Formula	Space group	System	Theory	Result
Rh2CoGe	I4/mmm	on the lattice of Rh2CoPb	vdW-DF2	mean density of states in a window of roughly ±0.2 eV centred on EF 1.140 states/eV per atom; Fermi-surface average of vF 2.525 10⁵ m/s; degree of spin polarisation around EF -38.44 %; largest single-site spin moment (m_max) 1.862 μ_B
hexagonal intermetallic LiYbCd	P6̄m2	uniaxial strain ∥ [112̄0]: -4.5%, transverse dimensions constant	DFT (PBEsol)	mean density of states in a window of roughly ±0.2 eV centred on EF 0.703 states/eV per atom; energy difference ΔE with respect to the unstrained lattice 8.827 meV per atom; uniaxial stress (+ tensile, − compressive) -2.450 GPa